According to r²SCAN, rutile niobium dioxide (after r2SCAN structural relaxation) (remark: the lattice has imaginary phonons at 295 K in one or more functionals) has a product of bulk resistivity and electron mean free path for current along a, with constant mean free path of 19.6 ×10⁻¹⁶ Ω m², a ρ₀λ product along c (constant mean free path approximation) of 6.24 ×10⁻¹⁶ Ω m² and a resistivity scaling figure of merit ρλ (constant-λ approximation, from orientation-averaged σ) of 11.4 ×10⁻¹⁶ Ω m².

According to r²SCAN, Sr2Pt2In (space group C2/c) (r2SCAN structure, axes b < c < a) has a resistivity scaling figure of merit ρλ (constant-λ approximation, from orientation-averaged σ) of 38.5 ×10⁻¹⁶ Ω m².

According to GGA-PBEsol, Zr5RuSb3 (space group P63/mcm) (r2SCAN structure) has a product of bulk resistivity and electron mean free path for current along a, with constant mean free path of 26.0 ×10⁻¹⁶ Ω m², a ρ₀λ product along c (constant mean free path approximation) of 13.4 ×10⁻¹⁶ Ω m² and a resistivity scaling figure of merit ρλ (constant-λ approximation, from orientation-averaged σ) of 19.8 ×10⁻¹⁶ Ω m².

At the TASK level, AuCu3-type lanthanum tristannide (remark: not checked against measurements; the lattice has imaginary phonons at 295 K in one or more functionals) shows a ρ₀λ figure of merit in the constant-mean-free-path approximation of 9.53 ×10⁻¹⁶ Ω m².

According to HSE06, HfOsSi (space group No. 189) (after r2SCAN structural relaxation) has a product of bulk resistivity and electron mean free path for current along a, with constant mean free path of 39.1 ×10⁻¹⁶ Ω m², a ρ₀λ product along c (constant mean free path approximation) of 7.01 ×10⁻¹⁶ Ω m² and a resistivity scaling figure of merit ρλ (constant-λ approximation, from orientation-averaged σ) of 15.5 ×10⁻¹⁶ Ω m².

According to LAK, delta-gallium (after r2SCAN structural relaxation) has a product of bulk resistivity and electron mean free path for current along a, with constant mean free path of 12.5 ×10⁻¹⁶ Ω m², a ρ₀λ product along c (constant mean free path approximation) of 10.2 ×10⁻¹⁶ Ω m² and a resistivity scaling figure of merit ρλ (constant-λ approximation, from orientation-averaged σ) of 11.6 ×10⁻¹⁶ Ω m².

According to LAK, TiPt8 (space group No. 139) (remark: not checked against measurements) has a product of bulk resistivity and electron mean free path for current along a, with constant mean free path of 7.93 ×10⁻¹⁶ Ω m², a ρ₀λ product along c (constant mean free path approximation) of 7.04 ×10⁻¹⁶ Ω m² and a ρλ averaged over directions at constant λ of 7.61 ×10⁻¹⁶ Ω m².

At the HSE06 level, dinickel boride (space group No. 140) (remark: not checked against measurements; this method has a lower state, which isn't used) shows a product of bulk resistivity and electron mean free path for current along a, with constant mean free path of 8.94 ×10⁻¹⁶ Ω m², a ρ₀λ product along c (constant mean free path approximation) of 6.10 ×10⁻¹⁶ Ω m² and a ρλ averaged over directions at constant λ of 7.74 ×10⁻¹⁶ Ω m².

According to LAK, MoNi3 (space group Pmmn) (with the a axis shorter than b) (remark: not checked against measurements) has a product of bulk resistivity and electron mean free path for current along a, with constant mean free path of 20.3 ×10⁻¹⁶ Ω m², a resistivity–mean free path product for transport along b, constant-λ approximation of 4.89 ×10⁻¹⁶ Ω m², a ρ₀λ product along c (constant mean free path approximation) of 28.9 ×10⁻¹⁶ Ω m² and a ρλ averaged over directions at constant λ of 10.4 ×10⁻¹⁶ Ω m².

At the LAK level, half-Heusler MgCuSb (space group F-43m) (r2SCAN structure) shows a ρ₀λ figure of merit in the constant-mean-free-path approximation of 50.9 ×10⁻¹⁶ Ω m².

According to RPBE, Cd3In (space group No. 221) (remark: not checked against measurements; the lattice has imaginary phonons at 295 K in one or more functionals) has a ρ₀λ figure of merit in the constant-mean-free-path approximation of 9.59 ×10⁻¹⁶ Ω m².

According to r²SCAN, Hg2AsF6 (space group No. 12) (crystal structure from r2SCAN, cell edges a, c, b in order of increasing length) (remark: without dispersion, so weakly bound layers or chains may lie too far apart) has a resistivity scaling figure of merit ρλ (constant-λ approximation, from orientation-averaged σ) of 55.3 ×10⁻¹⁶ Ω m².

At the r²SCAN level, SrNi2As2 (space group No. 139) (after r2SCAN structural relaxation) shows a product of bulk resistivity and electron mean free path for current along a, with constant mean free path of 9.69 ×10⁻¹⁶ Ω m², a ρ₀λ product along c (constant mean free path approximation) of 22.5 ×10⁻¹⁶ Ω m² and a resistivity scaling figure of merit ρλ (constant-λ approximation, from orientation-averaged σ) of 12.0 ×10⁻¹⁶ Ω m².

At the HSE06 level, Td-tungsten ditelluride (r²SCAN geometry, a < b < c setting) (remark: without dispersion, so weakly bound layers or chains may lie too far apart; its Fermi surface is small, so slight doping could change this greatly; this method found a gap on its coarse mesh, which may be false) shows a product of bulk resistivity and electron mean free path for current along a, with constant mean free path of 225 ×10⁻¹⁶ Ω m², a resistivity–mean free path product for transport along b, constant-λ approximation of 267 ×10⁻¹⁶ Ω m², a ρ₀λ product along c (constant mean free path approximation) of 1380 ×10⁻¹⁶ Ω m² and a resistivity scaling figure of merit ρλ (constant-λ approximation, from orientation-averaged σ) of 337 ×10⁻¹⁶ Ω m².

At the GGA-PBEsol level, YCoC2 (space group No. 38) (r²SCAN geometry, a < b < c setting) shows a product of bulk resistivity and electron mean free path for current along a, with constant mean free path of 19.5 ×10⁻¹⁶ Ω m², a resistivity–mean free path product for transport along b, constant-λ approximation of 29.2 ×10⁻¹⁶ Ω m², a ρ₀λ product along c (constant mean free path approximation) of 28.1 ×10⁻¹⁶ Ω m² and a resistivity scaling figure of merit ρλ (constant-λ approximation, from orientation-averaged σ) of 24.8 ×10⁻¹⁶ Ω m².

At the LAK level, Sc2Ni2In (space group No. 127) (after r2SCAN structural relaxation) shows a product of bulk resistivity and electron mean free path for current along a, with constant mean free path of 28.0 ×10⁻¹⁶ Ω m², a ρ₀λ product along c (constant mean free path approximation) of 10.9 ×10⁻¹⁶ Ω m² and a resistivity scaling figure of merit ρλ (constant-λ approximation, from orientation-averaged σ) of 18.3 ×10⁻¹⁶ Ω m².

According to LAK, CaCu5-type YCu5 (after r2SCAN structural relaxation) has a product of bulk resistivity and electron mean free path for current along a, with constant mean free path of 13.4 ×10⁻¹⁶ Ω m², a ρ₀λ product along c (constant mean free path approximation) of 6.11 ×10⁻¹⁶ Ω m² and a resistivity scaling figure of merit ρλ (constant-λ approximation, from orientation-averaged σ) of 9.60 ×10⁻¹⁶ Ω m².

According to r²SCAN, Lu2Ni2Al (space group Immm) (r2SCAN structure, axes a < b < c) has a product of bulk resistivity and electron mean free path for current along a, with constant mean free path of 9.12 ×10⁻¹⁶ Ω m², a resistivity–mean free path product for transport along b, constant-λ approximation of 27.5 ×10⁻¹⁶ Ω m², a ρ₀λ product along c (constant mean free path approximation) of 13.3 ×10⁻¹⁶ Ω m² and a resistivity scaling figure of merit ρλ (constant-λ approximation, from orientation-averaged σ) of 13.6 ×10⁻¹⁶ Ω m².

At the GGA-PBEsol level, CaGa (space group No. 63) (crystal structure from r2SCAN, cell edges a, c, b in order of increasing length) (remark: the lattice has imaginary phonons at 295 K in one or more functionals) shows a product of bulk resistivity and electron mean free path for current along a, with constant mean free path of 9.57 ×10⁻¹⁶ Ω m², a resistivity–mean free path product for transport along b, constant-λ approximation of 32.0 ×10⁻¹⁶ Ω m², a ρ₀λ product along c (constant mean free path approximation) of 27.6 ×10⁻¹⁶ Ω m² and a resistivity scaling figure of merit ρλ (constant-λ approximation, from orientation-averaged σ) of 17.4 ×10⁻¹⁶ Ω m².

According to GGA-PBEsol, YOsB4 (space group No. 55) (r²SCAN geometry, c < a < b setting) has a product of bulk resistivity and electron mean free path for current along a, with constant mean free path of 24.7 ×10⁻¹⁶ Ω m², a resistivity–mean free path product for transport along b, constant-λ approximation of 25.7 ×10⁻¹⁶ Ω m², a ρ₀λ product along c (constant mean free path approximation) of 33.2 ×10⁻¹⁶ Ω m² and a resistivity scaling figure of merit ρλ (constant-λ approximation, from orientation-averaged σ) of 27.4 ×10⁻¹⁶ Ω m².

At the r2SCAN with spin–orbit coupling level, Pt2Al (space group Pnma) (r2SCAN structure, axes b < a < c) shows a product of bulk resistivity and electron mean free path for current along a, with constant mean free path of 28.8 ×10⁻¹⁶ Ω m², a resistivity–mean free path product for transport along b, constant-λ approximation of 15.4 ×10⁻¹⁶ Ω m², a ρ₀λ product along c (constant mean free path approximation) of 12.6 ×10⁻¹⁶ Ω m² and a resistivity scaling figure of merit ρλ (constant-λ approximation, from orientation-averaged σ) of 16.8 ×10⁻¹⁶ Ω m².

At the HSE06 level, ZrNbP (space group Pnma) (r2SCAN structure, axes b < a < c) shows a product of bulk resistivity and electron mean free path for current along a, with constant mean free path of 18.4 ×10⁻¹⁶ Ω m², a resistivity–mean free path product for transport along b, constant-λ approximation of 25.4 ×10⁻¹⁶ Ω m², a ρ₀λ product along c (constant mean free path approximation) of 19.6 ×10⁻¹⁶ Ω m² and a resistivity scaling figure of merit ρλ (constant-λ approximation, from orientation-averaged σ) of 20.7 ×10⁻¹⁶ Ω m².

At the r²SCAN level, cubic Laves phase Al2Ca (after r2SCAN structural relaxation) shows a ρ₀λ figure of merit in the constant-mean-free-path approximation of 11.7 ×10⁻¹⁶ Ω m².

At the r²SCAN level, digenite (Cu9S5) (after r2SCAN structural relaxation) shows a product of bulk resistivity and electron mean free path for current along a, with constant mean free path of 24.0 ×10⁻¹⁶ Ω m², a ρ₀λ product along c (constant mean free path approximation) of 67.1 ×10⁻¹⁶ Ω m² and a resistivity scaling figure of merit ρλ (constant-λ approximation, from orientation-averaged σ) of 30.5 ×10⁻¹⁶ Ω m².